Calculated properties

LC-ωPBE-D3(BJ)/SMD//B3LYP-D4 with no outer waters gives the aqueous conversion of [TiO(C2H6O7P2)(H2O)3] (distorted octahedral, singlet, ligand bound by 2 phosphoryl O, protonated at alcohol O and phosphoryl O ×2) to [Ti(C2H6O7P2)(OH)2(H2O)2] (octahedral, singlet, ligand bound by 2 phosphoryl O, protonated at alcohol O and phosphoryl O ×2) (balanced by liquid water; ligand, in any protonation state: 1-hydroxyethane-1,1-diphosphonate) (remark: not checked against measurements) a standard Gibbs energy change at 25 °C of 20.0 kJ/mol.

r2SCAN-D4/SMD//B3LYP-D4 with no outer waters predicts that the aqueous conversion of [In(CH2N5)(CH3N5)(OH)(H2O)3]⁺ (octahedral, singlet, ligand bound by 2 ring N, protonated at ring N) to [In(CH3N5)2(OH)2(H2O)]⁺ (trigonal bipyramidal, singlet, ligand bound by 2 ring N, protonated at ring N ×2) (balanced by liquid water; ligand, in any protonation state: 5-aminotetrazolate) (remark: not checked against measurements) has a standard Gibbs energy change at 25 °C of 9.3 kJ/mol.

ωB97M-V/SMD//B3LYP-D4 with no outer waters gives the formation of trigonal-bipyramidal [TiCl5]⁻(aq) from octahedral [TiCl5(H2O)]⁻(aq) (both singlets) (balanced with H2O(l)) (remark: not checked against measurements) a standard Gibbs energy change at 25 °C of 19.0 kJ/mol.

PBE0-D3(BJ)/SMD//B3LYP-D4 with no outer waters gives the aqueous conversion of [Zn(C6H4O2)(H2O)4] (octahedral, singlet, ligand bound by 2 phenolic O) to [Zn(C6H4O2)(H2O)3] (trigonal bipyramidal, singlet, ligand bound by 2 phenolic O) (balanced by liquid water; ligand, in any protonation state: catecholate) (remark: not checked against measurements) a standard Gibbs energy change at 25 °C of -8.6 kJ/mol.

r2SCAN-D4/SMD//B3LYP-D4 with no outer waters predicts that the aqueous conversion of [Fe(NH2OH)3(H2O)3]³⁺ (octahedral, sextet, ligand bound by 3 O on N, protonated at amine N ×3) to [Fe(NH2OH)3(H2O)3]³⁺ (octahedral, doublet, ligand bound by 3 O on N, protonated at amine N ×3) (ligand, in any protonation state: hydroxylamine) (remark: not checked against measurements) has a standard Gibbs energy change at 25 °C of 58.9 kJ/mol.

ωB97M-V/SMD//B3LYP-D4 with 12 explicit outer waters and a learned potential's vibrations gives the aqueous conversion of [Si(C9H6NO)(OH)3] (trigonal bipyramidal, singlet, ligand bound by 1 phenolic O and 1 ring N) to [Si(C9H6NO)(OH)3] (tetrahedral, singlet, ligand bound by 1 phenolic O) (ligand, in any protonation state: 8-hydroxyquinolinate) (remark: not checked against measurements; unsure by about 10 kJ/mol) a standard Gibbs energy change at 25 °C of 8.0 kJ/mol.

LC-ωPBE-D3(BJ)/SMD//B3LYP-D4 with no outer waters gives the aqueous conversion of [Hf(C3H4O3)(OH)2(H2O)3] (pentagonal bipyramidal, singlet, ligand bound by 1 alcohol O and 1 carboxyl O) to [Hf(C3H5O3)(OH)3(H2O)] (octahedral, singlet, ligand bound by 1 alcohol OH and 1 carboxyl O, protonated at coordinated alcohol O) (balanced by liquid water; ligand, in any protonation state: L-lactate) (remark: not checked against measurements) a standard Gibbs energy change at 25 °C of -22.1 kJ/mol.

ωB97M-V/SMD//B3LYP-D4 with no outer waters predicts that the aqueous conversion of [NbO2(OH)3]²⁻ (distorted trigonal bipyramidal, singlet) to [NbO(OH)5]²⁻ (octahedral, singlet) (balanced by liquid water) (remark: not checked against measurements) has a standard Gibbs energy change at 25 °C of 5.5 kJ/mol.

PBE0-D3(BJ)/SMD//B3LYP-D4 with no outer waters predicts that the octahedral-to-trigonal-bipyramidal coordination change from singlet [AlCl(OH)(H2O)4]⁺ to singlet [AlCl(OH)(H2O)3]⁺ in water (balanced with H2O(l)) (remark: not checked against measurements) has a standard Gibbs energy change at 25 °C of 8.3 kJ/mol.

ωB97M-V/SMD//B3LYP-D4 with 12 explicit outer waters and a learned potential's vibrations predicts that the aqueous conversion of [Hf(NH2O)(OH)(H2O)5]²⁺ (dodecahedral, singlet, ligand bound by 1 O on N and 1 amine N) to [Hf(NH2OH)(OH)2(H2O)4]²⁺ (pentagonal bipyramidal, singlet, ligand bound by 1 O on N, protonated at amine N) (balanced by liquid water; ligand, in any protonation state: hydroxylamine) (remark: not checked against measurements; unsure by about 10 kJ/mol) has a standard Gibbs energy change at 25 °C of 3.0 kJ/mol.

LC-ωPBE-D3(BJ)/SMD//B3LYP-D4 with no outer waters gives the aqueous conversion of [Hf(C3H6NO2)(OH)3(H2O)] (distorted octahedral, singlet, ligand bound by 1 amine N and 1 carboxyl O) to [Hf(C3H6NO2)(OH)3(H2O)2] (capped trigonal prismatic, singlet, ligand bound by 1 amine N and 1 carboxyl O) (balanced by liquid water; ligand, in any protonation state: L-alaninate) (remark: not checked against measurements) a standard Gibbs energy change at 25 °C of 34.1 kJ/mol.

ωB97M-V/SMD//B3LYP-D4 with 12 explicit outer waters and a learned potential's vibrations gives the aqueous conversion of [Pb(NH3)4(H2O)]²⁺ (square pyramidal, singlet) to [Pb(NH3)4]²⁺ (seesaw, singlet) (balanced with H2O(l)) (remark: not checked against measurements; unsure by about 10 kJ/mol) a standard Gibbs energy change at 25 °C of 30.0 kJ/mol.

PBE0-D3(BJ)/SMD//B3LYP-D4 with no outer waters gives the aqueous conversion of [Ni(CH2N5)(OH)(H2O)4] (octahedral, triplet, ligand bound by 1 ring N) to [Ni(CH2N5)(OH)(H2O)3] (trigonal bipyramidal, triplet, ligand bound by 1 ring N) (balanced by liquid water; ligand, in any protonation state: 5-aminotetrazolate) (remark: not checked against measurements) a standard Gibbs energy change at 25 °C of 8.5 kJ/mol.

LC-ωPBE-D3(BJ)/SMD//B3LYP-D4 with no outer waters gives the aqueous conversion of [In(C6H15NO3)(H2O)3]³⁺ (capped octahedral, singlet, ligand bound by 3 alcohol OH and 1 amine N, protonated at coordinated alcohol O ×3) to [In(C6H15NO3)(H2O)5]³⁺ (octahedral, singlet, ligand bound by 1 alcohol O, protonated at alcohol O ×2 and amine N) (balanced by liquid water; ligand, in any protonation state: triethanolamine) (remark: not checked against measurements) a standard Gibbs energy change at 25 °C of 25.0 kJ/mol.

r2SCAN-D4/SMD//B3LYP-D4 with no outer waters gives the aqueous conversion of [Zr(H3SiO4)(OH)3(H2O)2] (distorted octahedral, singlet, ligand bound by 1 O, protonated at O ×3) to [Zr(H3SiO4)(OH)3(H2O)3] (capped trigonal prismatic, singlet, ligand bound by 1 O, protonated at O ×3) (balanced by liquid water; ligand, in any protonation state: silicate) (remark: not checked against measurements) a standard Gibbs energy change at 25 °C of 38.2 kJ/mol.

LC-ωPBE-D3(BJ)/SMD//B3LYP-D4 with no outer waters gives the aqueous conversion of [Bi(C4H4O6)(H2O)5]⁺ (distorted pentagonal bipyramidal, singlet, ligand bound by 1 alcohol O and 1 carboxyl O, protonated at alcohol O and carboxyl O) to [Bi(C4H4O6)(H2O)2]⁺ (square pyramidal, singlet, ligand bound by 1 alcohol O, 1 alcohol OH and 1 carboxyl O, protonated at carboxyl O and coordinated alcohol O) (balanced by liquid water; ligand, in any protonation state: L-tartrate) (remark: not checked against measurements) a standard Gibbs energy change at 25 °C of -3.1 kJ/mol.

LC-ωPBE-D3(BJ)/SMD//B3LYP-D4 with no outer waters gives the aqueous conversion of [Al(C4H2O4)(H2O)4]⁺ (octahedral, singlet, ligand bound by 2 carboxyl O) to [Al(C4H3O4)(OH)(H2O)4]⁺ (octahedral, singlet, ligand bound by 1 carboxyl O, protonated at carboxyl O) (balanced by liquid water; ligand, in any protonation state: maleate) (remark: not checked against measurements) a standard Gibbs energy change at 25 °C of 19.1 kJ/mol.

ωB97M-V/SMD//B3LYP-D4 with no outer waters predicts that the aqueous conversion of [Pb(C6H4N3)(H2O)5]⁺ (roughly pentagonal pyramidal, singlet, ligand bound by 1 ring N) to [Pb(C6H4N3)(H2O)4]⁺ (square pyramidal, singlet, ligand bound by 1 ring N) (balanced by liquid water; ligand, in any protonation state: benzotriazole) (remark: not checked against measurements) has a standard Gibbs energy change at 25 °C of -9.6 kJ/mol.

r2SCAN-D4/SMD//B3LYP-D4 with no outer waters predicts that the aqueous conversion of [Cu(NH2OH)(OH)(H2O)3]⁺ (square pyramidal, doublet, ligand bound by 1 amine N, protonated at O on N) to [Cu(NH2OH)(OH)(H2O)4]⁺ (octahedral, doublet, ligand bound by 1 amine N, protonated at O on N) (balanced by liquid water; ligand, in any protonation state: hydroxylamine) (remark: not checked against measurements) has a standard Gibbs energy change at 25 °C of 1.9 kJ/mol.

ωB97M-V/SMD//B3LYP-D4 with no outer waters predicts that the aqueous conversion of [Cd(HO2)3(H2O)2]⁻ (distorted trigonal bipyramidal, singlet, ligand bound by 3 O, protonated at O ×3) to [Cd(HO2)3(H2O)]⁻ (tetrahedral, singlet, ligand bound by 3 O, protonated at O ×3) (balanced by liquid water; ligand, in any protonation state: peroxide) (remark: not checked against measurements) has a standard Gibbs energy change at 25 °C of 1.1 kJ/mol.

ωB97M-V/SMD//B3LYP-D4 with no outer waters predicts that the aqueous conversion of [Co(C4H5NO4)(H2O)3] (octahedral, quartet, ligand bound by 1 amine N and 2 carboxyl O) to [Co(C4H5NO4)(H2O)4] (octahedral, quartet, ligand bound by 1 amine N and 1 carboxyl O) (balanced by liquid water; ligand, in any protonation state: iminodiacetate) (remark: not checked against measurements) has a standard Gibbs energy change at 25 °C of 35.8 kJ/mol.

PBE0-D3(BJ)/SMD//B3LYP-D4 with no outer waters predicts that the aqueous conversion of [Hg(C2H5NO2)(OH)]⁺ (distorted T-shaped, singlet, ligand bound by 1 amine N and 1 carboxyl O, protonated at carboxyl O) to [Hg(C2H5NO2)(OH)(H2O)]⁺ (T-shaped, singlet, ligand bound by 1 carboxyl O, protonated at amine N) (balanced by liquid water; ligand, in any protonation state: glycinate) (remark: not checked against measurements) has a standard Gibbs energy change at 25 °C of 12.4 kJ/mol.

r2SCAN-D4/SMD//B3LYP-D4 with no outer waters gives the aqueous conversion of [Cu(C2H4N4)(H2O)5]²⁺ (octahedral, doublet, ligand bound by 1 ring N, protonated at ring N) to [Cu(C2H4N4)(H2O)4]²⁺ (square pyramidal, doublet, ligand bound by 1 ring N, protonated at ring N) (balanced by liquid water; ligand, in any protonation state: 3-amino-1,2,4-triazole) (remark: not checked against measurements) a standard Gibbs energy change at 25 °C of 6.0 kJ/mol.

r2SCAN-D4/SMD//B3LYP-D4 with no outer waters gives the aqueous conversion of [Cu(C2H3O2)(H2O)] (linear, singlet, ligand bound by 1 carboxyl O) to [Cu(C2H3O2)(H2O)2] (T-shaped, singlet, ligand bound by 1 carboxyl O) (balanced by liquid water; ligand, in any protonation state: acetate) (remark: not checked against measurements) a standard Gibbs energy change at 25 °C of 0.5 kJ/mol.

LC-ωPBE-D3(BJ)/SMD//B3LYP-D4 with no outer waters gives the aqueous conversion of [Fe(C2H3O2)(H2O)5]²⁺ (octahedral, sextet, ligand bound by 1 carboxyl O) to [Fe(C2H4O2)(OH)(H2O)4]²⁺ (octahedral, sextet, ligand bound by 1 carboxyl O, protonated at carboxyl O) (balanced by liquid water; ligand, in any protonation state: acetate) (remark: not checked against measurements) a standard Gibbs energy change at 25 °C of -0.7 kJ/mol.

ωB97M-V/SMD//B3LYP-D4 with no outer waters gives the aqueous conversion of [CoCl4(H2O)2]⁻ (octahedral, singlet) to [CoCl4]⁻ (tetrahedral, quintet) (balanced by liquid water) (remark: not checked against measurements; a closed shell was kept, though an open one is lower; a structure keeps a stray imaginary mode) a standard Gibbs energy change at 25 °C of -25.6 kJ/mol.

LC-ωPBE-D3(BJ)/SMD//B3LYP-D4 with no outer waters predicts that the aqueous conversion of [Zr(O2)(H2O)6]²⁺ (distorted dodecahedral, singlet, ligand bound by 2 O) to [Zr(HO2)(OH)(H2O)4]²⁺ (pentagonal bipyramidal, singlet, ligand bound by 1 O and 1 OH, protonated at coordinated O) (balanced by liquid water; ligand, in any protonation state: peroxide) (remark: not checked against measurements) has a standard Gibbs energy change at 25 °C of 1.2 kJ/mol.

PBE0-D3(BJ)/SMD//B3LYP-D4 with no outer waters gives the aqueous conversion of [CoF3(OH)(H2O)2]⁻ (octahedral, singlet) to [CoF3(OH)(H2O)]⁻ (trigonal bipyramidal, quintet) (balanced with H2O(l)) (remark: not checked against measurements; a species may have a lower form) a standard Gibbs energy change at 25 °C of -67.2 kJ/mol.

LC-ωPBE-D3(BJ)/SMD//B3LYP-D4 with no outer waters gives the aqueous conversion of [In(C2H3O2)2(H2O)4]⁺ (octahedral, singlet, ligand bound by 2 carboxyl O) to [In(C2H3O2)2(H2O)3]⁺ (pentagonal bipyramidal, singlet, ligand bound by 4 carboxyl O) (balanced by liquid water; ligand, in any protonation state: acetate) (remark: not checked against measurements) a standard Gibbs energy change at 25 °C of -12.0 kJ/mol.

PBE0-D3(BJ)/SMD//B3LYP-D4 with no outer waters gives the aqueous conversion of [Sb(NO3)(OH)2(H2O)2] (distorted square pyramidal, singlet, ligand bound by 1 O) to [Sb(NO3)(OH)2] (trigonal pyramidal, singlet, ligand bound by 1 O) (balanced by liquid water; ligand, in any protonation state: nitrate) (remark: not checked against measurements) a standard Gibbs energy change at 25 °C of -16.7 kJ/mol.

LC-ωPBE-D3(BJ)/SMD//B3LYP-D4 with no outer waters predicts that the aqueous conversion of [CuO(H2O)4]⁺ (square pyramidal, triplet) to [Cu(OH)2(H2O)2]⁺ (square planar, singlet) (balanced by liquid water) (remark: not checked against measurements) has a standard Gibbs energy change at 25 °C of 21.8 kJ/mol.

r2SCAN-D4/SMD//B3LYP-D4 with no outer waters predicts that the aqueous conversion of [In(NH2OH)2(H2O)4]³⁺ (octahedral, singlet, ligand bound by 2 O on N, protonated at amine N ×2) to [In(NH2OH)2(H2O)5]³⁺ (capped octahedral, singlet, ligand bound by 2 O on N, protonated at amine N ×2) (balanced by liquid water; ligand, in any protonation state: hydroxylamine) (remark: not checked against measurements) has a standard Gibbs energy change at 25 °C of 11.7 kJ/mol.